A neutral Ni antisite on the Sc site (10-fold site) in Sc2Ni2BiSb in R3m, rhombohedral (24-atom cell) was studied in DFT (r2SCAN), where its average nearest-neighbor outward relaxation at the defect site equals -0.015 angstrom and its maximum atomic displacement in the host lattice equals 0.113 angstrom.